Computed values

With r2SCAN meta-GGA, we obtain for tetragonal Sc₄MgIn₃ in No. 139 a net moment of 0.00 μB/atom.